First-principles data

| Formula | System | Theory | Remark | ΔEB(C 1s) vs. C bonded to 3 H and 1 N in Hf(NMe2)4(g) [eV] |
|---|---|---|---|---|
| bare GaAs(110) | C atom (in C6H18HfN3; bonded to 3 H and N; one of 6 alike) of the adsorbed product of the step Hf(NMe2)4 → Hf(NMe2)3* + NMe2*, coverage 0.74 per nm² | HSE06 ΔSCF on r2SCAN+rVV10 geometries | not checked against measurements; the product may have lower forms | -0.37 |